First-principles data

At the optB88-vdW//rev-vdW-DF2 level, Zn(acac) adsorbed on Ir(111) (acac: acetylacetonate) (remark: the same calculation in rev-vdW-DF2 missed its lab check) shows a formation energy taking Zn(s), CH4(g), H2O(g) and H2(g) as the reference states of 3.23 eV.
According to DFT (PBEsol), (Mg, Ta) co-doped SrTiO3 perovskite (1 Mg and 2 Ta on Ti sites per 4 f.u.) (most favorable arrangement found, cell and ions relaxed, space group P1, pseudo-cubic axes with a ≤ b ≤ c, monodomain fixed-strain response at 0 K) (remark: the same calculation in r2SCAN+rVV10 missed its lab check; a very soft mode makes the permittivity uncertain along one axis; functionals disagree over twofold along one direction; omits the quantum motion that keeps real SrTiO3 non-polar) has an average total (electronic + ionic) dielectric constant of 820, an εs along a of 230, a static relative permittivity along the b axis of 1560 and a static permittivity parallel to the c axis of 660.
According to r2SCAN+rVV10, SiH3(NMe2) adsorbed on bare Si0.5Ge0.5(100), with buckled dimers (p(2×2)) (associative (non-dissociative) adsorption at 0.82 nm⁻²) (remark: one random arrangement of the alloy; at best metastable, as a reacted form is lower in r2SCAN+rVV10) has an E_def,surf of 0.38 eV, a deformation energy of the adsorbate of 0.42 eV, a ΔE_int of the deformed adsorbate and slab of -2.51 eV and a nonlocal dispersion contribution to the adsorption energy of -0.40 eV.
According to r2SCAN meta-GGA, an O atom (bonded to 1 In and 2 Ga; 3.08 Å from the defect) at an O vacancy holding two H (charge +2; as one H on metal and a hydroxyl; the missing O was bonded to 1 Ga and 2 Zn; nearest metals Ga at 2.1 Å, Zn at 2.2 Å, Zn at 2.5 Å, Zn at 3.3 Å and Ga at 3.9 Å) in amorphous InGaZnO4 of low density (5.53 g/cm³) (remark: not checked against measurements; a learned potential made the glass; without the cell's charged background, about 0.2 eV higher per unit of positive charge; with the core hole its sign may differ) has an initial-state O 1s core-level binding energy shift relative to the O average in the defect-free film of 0.36 eV and an initial-state contribution to the O 1s binding energy shift, referenced to the same atom with no defect present of 0.16 eV.
According to ωB97X-D3(BJ) (ωB97X-V for some structures), the gas-phase reaction Ni(dmap)2 + H → Ni(CH3N(CH2)CH2CH(CH3)O)(dmap) + H2 (dmap: 1-dimethylamino-2-propoxide) (remark: spin-contaminated) has an entropy of reaction at 298 K and 1 bar of 43.5 J/(mol K) and a ΔZPVE from reactants to products of -13.5 kJ/mol.
At the r2SCAN-D4//ωB97X-D3(BJ) level, the gas-phase dissociative ionization e⁻ + InMe2(OAc) → InMe2 + OAc⁺ (rearranged) + 2 e⁻ (remark: not checked against measurements) shows a thermochemical reaction threshold ΔE(0 K) of 12.24 eV.
At the r2SCAN meta-GGA level, Ni2GeP in Pbcm (r2SCAN-optimized geometry, lattice parameters a > b > c) shows a ρ₀λ product along a (constant mean free path approximation) of 12.6 ×10⁻¹⁶ Ω m², a b-axis ρ₀λ figure of merit in the constant-mean-free-path approximation of 9.29 ×10⁻¹⁶ Ω m², a product of bulk resistivity and electron mean free path for current along c, with constant mean free path of 9.68 ×10⁻¹⁶ Ω m² and a ρλ product (constant mean free path, from the direction-averaged conductivity) of 10.3 ×10⁻¹⁶ Ω m².
At the vdW-DF2 level, SiH2Cl2 adsorbed on bare RuAl(110) (coverage 1.00 per nm², intact) (remark: the same calculation in r2SCAN+rVV10 missed its lab check; at best metastable, as a reacted form is lower in r2SCAN+rVV10) shows an E_ads (negative for stable adsorption) of -0.43 eV.